First-principles data

r²SCAN gives NdPd₂Si₂ in I4/mmm a Nd-5d N(EF) per eV per Nd atom of 0.60, a Pd-4d N(EF) per eV per Pd atom of 0.31 and a Si-3p N(EF) per eV per Si atom of 0.32.
r²SCAN gives Y₃Ag₅Al₆ in Immm an Y-4d N(EF) per eV per Y atom of 0.81, an Ag-4d N(EF) per eV per Ag atom of 0.069 and an Al-3p N(EF) per eV per Al atom of 0.32.